formula  symmetry  system  method  result
Y<sub>4</sub>Sn<sub>3</sub>  No. 220  (1 0 0) face, same facet, different termination  r²SCAN  E<sub>surf</sub> 1.22 J/m²
Li2Ac3Rh7  R3m  -  r²SCAN  density 10.44 g/cm^3; atomization energy per atom 4.79 eV atom⁻¹; N(E<sub>F</sub>) 0.64 per eV per atom
LaCrSe<sub>3</sub>  No. 62  -  r²SCAN+rVV10  calculated minimum direct energy gap 0.35 eV
Al<sub>3</sub>Li alloyed with 3% Be occupying Li sites  -  -  Ours   (PBE)  glide-plane antiphase boundary energy γ<sub>APB</sub> 109 mJ/m²; cross-slip plane antiphase boundary energy 50 mJ/m²; relative lattice constant change Δa/a due to the solute -0.385 %